Calculated properties

| compound | symmetry | case | method | remark | result |
|---|---|---|---|---|---|
| V3GeO8 | Immm | - | DFT-PBEsol | doubtful: the cell and its end members may not have kept one structure | mixing energy relative to GeO2 and VO2 in the P42/mnm structure 28.58 meV/atom |
| Ti6Ni7Al16 | Fm-3m | Sn substituting for Al (12-fold site), 1 in 16 | mBEEF | doubtful: it includes the strain energy of another functional's geometry | ΔE_sub 1.09 eV |
| HgTl2SnI4 | C2/m, #12 | - | DFT-HSE06 | - | minimum distance between any two atoms 3.167 angstrom |
| LiCrS2 | C2/m, #12 | - | PBEsol+DMFT | - | largest persistent d-electron local moment in the paramagnet 3.021 μ_B; maximum instantaneous local moment of a d shell 3.240 μ_B |
| lanthanum zirconate pyrochlore | - | Se at the O position (next to 4 La), 1 out of 28 | MVS | - | theoretical largest spacing between adjacent energy levels near the Fermi level 4.559 eV; theoretical energy gap between occupied and unoccupied states 4.559 eV |
| Co2Ni3Cu | P-3m1, #164 | - | DFT-PBEsol | - | C13 120.0 GPa; C33 414.3 GPa; C44 85.97 GPa; max. atomic spin moment ms 1.677 μ_B; Voigt-Reuss-Hill Poisson ratio ν_VRH 0.303; aggregate compressional wave velocity VP 6.176 km s⁻¹ |
| In2BP3 | I-4m2 | Fe substituting for In, 1 in 10 | DFT-PBEsol | doubtful | ΔE_sub -0.66 eV |
| ordered Hf0.25Zr0.75S2 | Cm, #8 | - | r²SCAN+D3(BJ) | - | ΔEf -1.87 eV per atom |
| Pd12AgSn3 | P4/mmm, #123 | Cd at the Sn position (site 1 of 2), 1 out of 6 | DFT-r2SCAN | - | ΔE_sub 0.77 eV |
| TaVCrC2 | R3m, #160 | Si at the C position (next to 3 Ta and 3 V), 1 out of 14 | MACE-MPA-0 (machine-learned potential) | - | ΔE_sub 3.57 eV |
| Pt3Cu(11-20) surface | R-3m, #166 | film thickness 4.1 Å | AM05 | doubtful: it includes the strain energy of another functional's geometry | surface energy per unit area 2.54 J/m2 |
| Ga7As5Sb2 | R3m, #160 | - | r²SCAN+rVV10 | - | theoretical energy gap between occupied and unoccupied states 0.000 eV |
| Y2RhPt5 | Pbam, #55 | neutral Pt monovacancy (site 1 of 3), pure-element reservoirs, 32-atom supercell | MACE-MPA-0 (machine-learned potential) | - | defect formation energy 1.63 eV |
| Sc4Au2AgGa(11-20) surface | R-3m, #166 | film thickness 9.5 Å | DFT-r2SCAN | - | surface energy per unit area 1.21 J/m2 |
| Sc3Ge2 | R-3, #148 | neutral Sc self-interstitial, 30-atom host supercell, Sc-rich regime | DFT-HSE06 | doubtful: it includes the strain energy of another functional's geometry | defect formation energy 0.90 eV |
| GaAl4P2As3(11-20) surface | R3m, #160 | film thickness 5.9 Å | DFT-HSE06 | - | surface energy per unit area 0.90 J/m2 |
| orthorhombic YVO3 | - | Ba at the Y position, 25% Ba substitution | DFT-HSE06 | - | theoretical energy gap between occupied and unoccupied states 0.581 eV; total spin magnetic moment of the cell 7 μ_B; max. atomic spin moment ms 1.820 μ_B |
| CsRbBi2S4(100) surface | C2, #5 | film thickness 11.8 Å | DFT-HSE06 | doubtful: it includes the strain energy of another functional's geometry | surface energy per unit area 0.22 J/m2 |
| Mg2IrAl3(10-10) surface | P6_3/mmc, #194 | film thickness 4.5 Å | MS-PBEl | - | WF 3.78 eV |
| Zr4N | Pm-3m, #221 | neutral N monovacancy, 40-atom host supercell, N-rich regime | vdW-DF3-opt2 | - | defect formation energy 4.28 eV |
| CrCo2Zn2 | I4/mmm | neutral Cr-on-Zn antisite, 25-atom cell | vdW-DF-cx | - | N(E) within ~0.4 eV of EF 0.864 states/eV per atom; DOS spin polarization near EF 6.19 %; total spin magnetic moment of the cell 2.973 μ_B; max. atomic spin moment ms 2.626 μ_B |
| Sc4C2Bi | R-3m | - | vdW-DF-C09 | doubtful: it includes the strain energy of another functional's geometry | ΔEf -0.66 eV per atom |
| beta-diniobium carbide | P-31m, #162 | Ce at the Nb position, 1 out of 18 | SevenNet-l3i5 (machine-learned potential) | - | ΔE_sub 0.88 eV |
| MgZn3Si2O8 | Imm2, #44 | neutral O monovacancy (next to 1 Mg, 1 Si and 2 Zn), 28-site supercell | DFT-r2SCAN | - | theoretical largest spacing between adjacent energy levels near the Fermi level 1.652 eV; theoretical energy gap between occupied and unoccupied states 1.652 eV |